Calculated properties

Crystal & Case & Method & Remark & Shortest interfacial Rh–Si bond, adsorbate Rh to surface Si [Å] & Shortest Rh_ads–Rh_surf distance [Å] & Shortest interfacial Cl–Si bond, adsorbate Cl to surface Si [Å] & r$_{max}$(Rh–Cl), adsorbate-internal bonds [Å] \\
\hline
RhCl3 adsorbed on Rh(111) precovered with 9.9 Si per nm² & 1.01 nm² cell & rev-vdW-DF2 & a bond is so stretched that an adsorbate may be little more than its pieces; it may split as it lands & 2.32 & 3.14 & 2.13 & 2.78 \\